LAK ΔSCF on r2SCAN geometries predicts that an In atom (with a share of the trapped electrons; neighbours O at 2.08, 2.41, 2.41 and 2.45 Å; nearest metal In at 3.04 Å; 1.54 Å from the defect) at an O vacancy with one H 2.7 Å away (charge -1; as H on metal; the missing O was bonded to 3 In and 1 Zn; the metals nearest to the vacant site are In at 1.5 Å, In at 2.1 Å, Zn at 2.2 Å, In at 2.4 Å and In at 3.7 Å) in amorphous indium zinc oxide with an atomic In:Zn ratio of 2:1 (remark: not checked against measurements; a learned potential made the glass; it may ionize in a larger cell; metals trap two of the electrons, and in HSE06 such forms are almost never as stable as charge +1; without the cell's charged background, about 0.2 eV higher per unit of positive charge) has an E<sub>B</sub>(In 3d) − ⟨E<sub>B</sub>(In 3d, defect-free film)⟩ of -0.40 eV.

r2SCAN ΔSCF gives an In atom (with a share of the trapped electrons; neighbours O at 2.14, 2.16, 2.18 and 2.32 Å; nearest metal Ga at 2.58 Å; 4.2 Å from the defect) at interstitial H (charge -1; as a hydroxyl; nearest metals Zn at 2.5 Å, Ga at 2.5 Å, Zn at 2.6 Å, Ga at 2.7 Å and Zn at 2.8 Å) in a-InGaZnO (In:Ga:Zn = 1:1:2) (remark: not checked against measurements; a learned potential made the glass; metals trap two of the electrons, and in HSE06 such forms are almost never as stable as charge +1; includes a lasting rearrangement of the glass; without the cell's charged background, about 0.2 eV higher per unit of positive charge) an E<sub>B</sub>(In 3d) − ⟨E<sub>B</sub>(In 3d, defect-free film)⟩ of -0.32 eV.

r2SCAN ΔSCF gives an In atom (neighbours O at 2.04, 2.05, 2.14 and 2.31 Å; nearest metal Ga at 3.09 Å; 2.71 Å from the defect) at an O vacancy (charge +2; the missing O was bonded to 2 In and 1 Ga; nearest metals Ga at 2.1 Å, In at 2.5 Å, In at 2.7 Å, In at 3.1 Å and In at 3.2 Å) in amorphous In-Ga oxide (In:Ga = 3:1) (remark: not checked against measurements; a learned potential made the glass; without the cell's charged background, about 0.2 eV higher per unit of positive charge) an E<sub>B</sub>(In 3d) − ⟨E<sub>B</sub>(In 3d, defect-free film)⟩ of 0.73 eV.

r2SCAN ΔSCF predicts that a metal with a share of the trapped electrons at an O vacancy (charge 0) in amorphous indium zinc oxide with an atomic In:Zn ratio of 1:3 (remark: not checked against measurements; a learned potential made the glass; most sites may ionize in a larger cell; some sites include a lasting rearrangement of the glass) has a mean In 3d core-level binding-energy shift over the 5 sites bonded to 5 O (relative to the In mean in the defect-free film) of -0.31 eV.

r2SCAN ΔSCF gives an In atom (with a share of the trapped electrons; neighbours O at 2.07, 2.19, 2.24 and 2.32 Å; nearest metal Ga at 2.61 Å; 3.93 Å from the defect) at interstitial H (charge -1; as a hydroxyl; nearest metals Ga at 2.3 Å, Ga at 2.4 Å, Ga at 2.6 Å, Ga at 2.7 Å and Ga at 2.8 Å) in amorphous In-Ga-Zn oxide (In:Ga:Zn = 1:4:1) (remark: not checked against measurements; a learned potential made the glass; metals trap two of the electrons, and in HSE06 such forms are almost never as stable as charge +1; includes a lasting rearrangement of the glass; without the cell's charged background, about 0.2 eV higher per unit of positive charge) an E<sub>B</sub>(In 3d) − ⟨E<sub>B</sub>(In 3d, defect-free film)⟩ of -0.58 eV.